DFT results

Calculations on Ba3MgAg2 [P4/mmm] with r2SCAN+SOC (remark: doubtful: it includes the strain energy of another functional's geometry) yield a formation energy of -0.16 eV atom⁻¹.
Calculations on In6Ga2Te3Se3S2 [Cm] with r2SCAN+D3(BJ) (remark: doubtful: it includes the strain energy of another functional's geometry) yield a formation energy of -0.57 eV atom⁻¹.
Calculations on Y4SiPTeSe [P2/m] with LDA (remark: doubtful: it includes the strain energy of another functional's geometry) yield a formation energy of -1.51 eV atom⁻¹.
Calculations on InGa3Se3S [Pm] with r2SCAN+D4 (remark: doubtful: it includes the strain energy of another functional's geometry) yield a formation energy of -0.68 eV atom⁻¹.
With PBEsol, we obtain for MoRu6Al5 [Immm] a formation energy of -0.58 eV atom⁻¹.
Calculations on SrPtTeO6 [P312] with LDA (remark: doubtful: it includes the strain energy of another functional's geometry) yield a formation energy of -1.79 eV atom⁻¹.
With HSE06, we obtain for Ti2VGe6 [C222] (remark: doubtful: it includes the strain energy of another functional's geometry) a formation energy of -0.34 eV atom⁻¹.
With r2SCAN, we obtain for ZnCd2Hg4STe6 [Cm] a formation energy of -0.35 eV atom⁻¹.